* product-complex minimum on the gas-phase potential energy surface for the protolysis MoHCl3 + H2 → MoH2Cl2 + HCl, spin triplet: ωB97M-V//ωB97X-D3(BJ) (remark: not checked against measurements) H − H(separated reactants) at 298 K 102.6 kJ mol⁻¹
* loss of SiH3 from adsorbed Si3H8, giving SiH3SiH2* and SiH3*, on Si-terminated NiSi2(111) already carrying 5.2 CH2CHCH2 per nm², slab area 1.15 × 10⁻¹⁴ cm² per cell: rev-vdW-DF2 (remark: this method missed its lab check on clean surfaces' barriers; the layer has a lower arrangement that the search missed; the surface itself rearranges; the search may have missed a lower arrangement of the layer; no saddle, and the path may rise further) E_max of the proposed path vs. gas-phase reactant 2.42 eV
* amorphous Ga-Zn-O with Ga:Zn = 1:2, Ga atom (bonded to 4 O; 3.07 Å from the defect) at an O vacancy holding one H (charge -1; as H on metal; the missing O was bonded to 1 Ga and 3 Zn; nearest metals Zn at 1.8 Å, Zn at 1.9 Å, Zn at 1.9 Å, Ga at 2.3 Å and Zn at 3.2 Å): LAK on r²SCAN geometries (remark: such values missed their lab check; a learned potential made the glass; metals trap two of the electrons, and in HSE06 such forms are almost never as stable as charge +1; the sign means little, as η is near 1) quadrupole interaction constant C_Q of the ⁷¹Ga nucleus 7.1 MHz
* α-cristobalite SiO2(101) surface with 4.9 single silanol groups per nm², band of the bend of OH bonded to Si (mixed with the Si-O stretch of OH bonded to Si; motion of the slab's own bonds; one mode per cell) at the reacting site before the step O-H* + Hf(NEt2)4 → O-Hf(NEt2)3* + HNEt2, computational cell 1.6 nm² in area: r²SCAN+rVV10 (remark: not checked against measurements) absolute IR intensity A per cell (E-field perpendicular to the surface) 2.2 km/mol
* near-interface N_O in an a-Al2O3/a-InGa3Zn2O8 stack, depth in a-InGa3Zn2O8 = 6.3 Å, relative to interface 1: hybrid DFT (HSE06) (remark: one site in one model; one charge is only metastable; includes a wider rearrangement of the stack; an unsure charge correction; its depth differs with its charge; this method missed its lab check) defect level (+3/+2) above E_V of a-InGa3Zn2O8 4.25 eV
* gas-phase reaction SnClI + HI → SnI2 + HCl: transition-state theory with Eckart tunneling on CCSD(T)//ωB97X-D3(BJ) (remark: the same calculation in ωB97M-V missed its lab check on rates; overstated, as the saddle lies below the reactants; its basis overbinds saddles with such heavy atoms, so the barrier is probably too low) base-10 logarithm of the limiting high-pressure rate constant k_∞ in cm³ molecule⁻¹ s⁻¹ at 100 °C -12.5, base-10 logarithm of the limiting high-pressure rate constant k_∞ in cm³ molecule⁻¹ s⁻¹ at 200 °C -12.7, base-10 logarithm of the limiting high-pressure rate constant k_∞ in cm³ molecule⁻¹ s⁻¹ at 300 °C -12.8, base-10 logarithm of the limiting high-pressure rate constant k_∞ in cm³ molecule⁻¹ s⁻¹ at 400 °C -12.8
* amorphous In-Ga-Zn oxide (In:Ga:Zn = 1:4:1), O atom (bonded to 2 In and 1 Ga; 2.57 Å from the defect) at an O vacancy (charge 0; the missing O was bonded to 1 In and 2 Ga; nearest metals In at 1.2 Å, Ga at 1.6 Å, Ga at 3.2 Å, Ga at 3.3 Å and Ga at 3.4 Å): HSE06 on r²SCAN geometries (remark: such values missed their lab check; a learned potential made the glass; includes a lasting rearrangement of the glass) ¹⁷O QCC (C_Q) 5.57 MHz
* interstitial Au in amorphous InGaZnO4, total charge +1, E_F halfway between the band edges, sample mean over cells with the metal at each cell's lowest-energy site: DFT (r2SCAN) (remark: not checked against measurements; a learned potential made the glass) dissolution energy relative to bulk Au 0.40 eV, formation energy with μ_Au set to the energy of an isolated Au atom -3.02 eV
* ferroelectric orthorhombic hafnium oxide, Zr-vacancy pair (Zr_{Hf}–V_{O}), charge +1, spin 1/2, on the O site with 3 Hf at a mean 2.10 Å, about C1 symmetry, nucleus: O with 2 Hf at 2.05 to 2.15 Å and 1 Zr at 2.12 Å, 2.12 Å from the atom with the most spin: r²SCAN on HSE06 geometries (remark: the electron may be partly the host's own) C_Q(¹⁷O) 0.85 MHz, net unpaired spin inside the atomic Voronoi polyhedron 0.046 electrons
* wurtzite aluminum nitride, Mg-H pair (Mg_{Al}–H_{i}), charge +1, spin 1/2, about Cs symmetry, nucleus: Mg with 4 N at 1.98 to 2.23 Å, part of the defect, 2.23 Å from the atom with the most spin: hybrid DFT (HSE06) (remark: the sign means little, as η is near 1) ²⁵Mg NQCC -17.2 MHz, quadrupole asymmetry parameter 0.96
* initially bare Rh(111), after adsorbing 8.0 O per nm², reaction O(g) → O(surface), 0.75 nm² cell: r²SCAN+rVV10 (remark: this method missed its lab check; r2SCAN+rVV10's magnetism here may be an artefact) mean ΔE_rxn from zero up to this coverage -4.83 eV
* HZO (space group Pc), Al-Ti pair (Al_{Zr}–Ti_{Hf}), ordered alloy, lowest-energy configuration for each charge state: hybrid DFT (HSE06) (remark: the supercell may bias an open shell's anisotropy; a doubtful electronic state; its two charges lie on unlike sites or axes; not checked against measurements) ε(-1/-2) − E_VBM at ΔV/V = +1.5% (hydrostatic) 3.906 eV, defect level E(-1/-2) − E_v, (001) biaxial strain of -2% 4.076 eV, defect level E(-1/-2) − E_v, (001) biaxial strain of +2% 3.884 eV, defect level E(-1/-2) − E_v, uniaxially stressed along [100] to -1% strain 3.960 eV, defect level E(-1/-2) − E_v, uniaxially stressed along [100] to +1% strain 3.999 eV